Calculated properties

adsorbate-free Ge(100) with buckled Ge-Ge dimers in a p(2×2) arrangement, surface Ge atom (bonded to 3 Ge, and to N of the adsorbate; 0.4 Å below the adsorbate-free surface's top heavy atom) beside the adsorbed product of the step SiH2(NEt2)2 → SiH2(NEt2)* + NEt2*, areal coverage of 0.78 per square nanometer; HSE06 ΔSCF on r²SCAN+rVV10 geometries (remark: its lab check passed, but had no case like this; a 3p hole stands in for the 3d one; the product may have lower forms); Ge 3d5/2 core ionization energy (relative to the vacuum level of the surface with no adsorbate, calibrated using one experimental peak): 34.16 eV; Ge 3d5/2 binding energy shift relative to the substrate peak: 0.33 eV
Si₀.₅Ge₀.₅(100)-(2×1):Cl with one Cl per dimer atom, surface Ge atom (bonded to 2 Si and Ge, and to Si of the adsorbate; 1.9 Å below the adsorbate-free surface's top heavy atom) beside reacted Si2H6 (split into ClH3Si (with Cl from the slab, with no bond to the surface) and SiH3 (on Ge)), areal coverage of 0.82 per square nanometer; HSE06 ΔSCF on r²SCAN+rVV10 geometries (remark: its lab check passed, but had no case like this; one random arrangement of the alloy; a 3p hole stands in for the 3d one; other products may be lower); Ge 3d5/2 core ionization energy (relative to the vacuum level of the surface with no adsorbate, calibrated using one experimental peak): 34.99 eV; Ge 3d5/2 binding energy shift relative to the substrate peak: -0.12 eV